DFT results

When the P_Ge–Sb_Si complex in zincblende GeSi (an ordered alloy, charge +1, spin 1/2, about C3v symmetry, nucleus: Si with 4 Ge at 2.40 Å, 5.83 Å from the atom with the most spin, mean of 3 alike) is calculated with HSE06 (remark: the isotropic part lacks core polarization), the isotropic hyperfine constant a(²⁹Si) is -23.4 MHz and the ²⁹Si anisotropic hyperfine parameter b (with A∥ = a + 2b) is -1.10 MHz.
When the Pt_Si defect in 4H-carborundum (4H polytype, charge -1, spin 3/2, on the hexagonal site of Si, about C3v symmetry, nucleus: Si with 4 C at 1.84 to 1.90 Å, 3.11 Å from the atom with the most spin, mean of 3 alike) is calculated with DD-PBE0 on HSE06 geometries (remark: the isotropic part lacks core polarization), the isotropic hyperfine constant a(²⁹Si) is -3.84 MHz and the ²⁹Si anisotropic hyperfine parameter b (with A∥ = a + 2b) is -0.46 MHz.
When the Si_Hf–Va_Hf complex in hafnon (hafnium orthosilicate) (charge -1, spin 1/2, about C1 symmetry, nucleus: Si with 4 O at 1.62 to 1.63 Å, 3.49 Å from the atom with the most spin) is calculated with r2SCAN on HSE06 geometries (remark: the isotropic part lacks core polarization), the isotropic hyperfine constant a(²⁹Si) is 1.14 MHz and the ²⁹Si anisotropic hyperfine parameter b (with A∥ = a + 2b) is -0.33 MHz.
We ran DD-PBE0 on HSE06 geometries on the N_P–Si_Ga complex in gallium(III) phosphide (charge 0, spin 1/2, about Cs symmetry, nucleus: Si with 1 N at 1.83 Å and 3 P at 2.32 to 2.33 Å, part of the defect and with the most spin) (remark: probably depends on the cell's size; the isotropic part lacks core polarization) and found that its isotropic hyperfine constant a(²⁹Si) is -258 MHz and its ²⁹Si anisotropic hyperfine parameter b (with A∥ = a + 2b) is -2.91 MHz.